Li2CaSiSe4 in I-4; GGA-PBEsol; atomic volume: 26 Å³/atom
ordered MgS0.2Se0.8 in Immm; r²SCAN; atomic volume: 20 Å³/atom
TlMgScI2Br4 in C2; PET-OMAD-S+D3(BJ) (machine-learned potential); atomic volume: 32 Å³/atom
FrRb2Ag3Bi2 in R-3m; HSE; atomic volume: 38 Å³/atom